Calculations on an In atom (bonded to 5 O; 2.68 Å from the defect) at interstitial H (charge +1; as a hydroxyl; nearest metals In at 2.6 Å, In at 2.7 Å, In at 2.8 Å, In at 2.9 Å and In at 2.9 Å) in amorphous In2O3 with r2SCAN (remark: not checked against measurements; a learned potential made the glass; without the cell's charged background, about 0.2 eV higher per unit of positive charge; with the core hole its sign may differ) yield an In 1s XPS binding energy shift (initial-state approximation) referenced to the mean of all In sites in the defect-free film of -0.15 eV and a ΔEB(In 1s, initial state) with respect to the same site in the defect-free cell of 0.29 eV.
With HSE06 on r²SCAN geometries, we obtain for an In atom (bonded to 6 O; 3.88 Å from the defect) at interstitial H (charge +1; as a hydroxyl; nearest metals Zn at 2.4 Å, In at 2.7 Å, In at 2.8 Å, In at 3.0 Å and In at 3.5 Å) in amorphous ternary oxide containing indium and zinc in a mole ratio of 5 to 1 (remark: such values missed their lab check, which had only other elements; a learned potential made the glass) a nuclear quadrupole interaction constant C_Q(¹¹⁵In) of 125 MHz.